Computed values

amorphous Ta0.6Ga0.4O2.1 on GaN
functional: r2SCAN with hybrid band edges
remark: a learned potential made the glass
hole barrier: 1.552 eV